Computed values

SevenNet-0+D3(BJ) (machine-learned potential) gives Hf$_4$MgN$_8$Zn$_3$ [C2, no. 5] a S-wave velocity of the polycrystalline material of 2.599 km/s and a Debye temperature from elastic constants of 363.2 K.
HSEsol predicts that the AgHg$_2$InS$_4$ (010) surface [Cm, no. 8] (film 6.2 angstroms in thickness) has an ionization potential of 6.1 eV.
r²SCAN gives the Ag$_2$Ga$_2$Zn$_3$ (001) surface [C2/m, no. 12] (film 19.6 angstroms in thickness) an average nearest-neighbor distance of 2.658 Å, a film thickness (nucleus to nucleus) of 18.72 Å and a minimum interatomic distance of 2.641 Å.
LDA gives the O$_5$Ru$_2$ (100) surface [C2/m, no. 12] (film 7.7 angstroms in thickness) a density of states within about 0.2 eV of the Fermi energy of 0.593 states/eV per atom.
vdW-DF3-opt1 gives a (010)-oriented film of AlGa$_2$Ru$_3$ (approx. thickness: 13 Å, orientation: {110} (parent cubic basis), substitution: Ge for outermost Ga) a density of states within about 0.2 eV of the Fermi energy of 0.845 states/eV per atom.
HISS gives a two-dimensional crystal of I$_6$Li$_2$Pd a theoretical widest band gap in the vicinity of the Fermi level of 1.659 eV and a theoretical E$_{LUMO}$ − E$_{HOMO}$ of 1.659 eV.
r²SCAN gives Co$_2$Cu$_4$GeO$_{10}$Si [Cm, no. 8] a mass per unit volume of 5.084 g/cm^3, an average nearest-neighbor distance of 1.797 Å, a length of lattice vector a of 9.677 Å, a cell parameter along the b axis of 6.020 Å, a unit-cell parameter c of 8.041 Å and a lattice angle β of the conventional cell of 118.1 deg.
PBEsol predicts that a neutral missing Se atom (next to 2 Ca and 4 La) in Ca$_4$LaSe$_5$ [I4/mmm, no. 139] (30 atoms/cell) has a density of states within about 0.4 eV of the Fermi energy of 0.277 states/eV per atom.
r²SCAN predicts that Ba$_3$GeO$_5$ [P$\bar{4}$3m, no. 215] has a length of lattice vector a of 5.570 Å.
rVV10 gives ClCoF [P2$_1$/m, no. 11] an average volume per atom of 17 Å^3/atom.
HSE06 predicts that Cu substituting for Si in beta-Sr2SiO4 [P21/c] (1 in 4) has a length of lattice vector a of 5.727 Å, a cell parameter along the b axis of 7.124 Å, a unit-cell parameter c of 11.02 Å, a mean dopant-site bond length (CN = 4) of 1.796 Å and an atomic volume change ΔΩ/Ω$_0$ of 1.639 %.
SevenNet-0 (machine-learned potential) gives In substituting for Sn in Pb6Sn2S7Se [Pmmm] (1 in 4) an energy of substitution of -0.1 eV.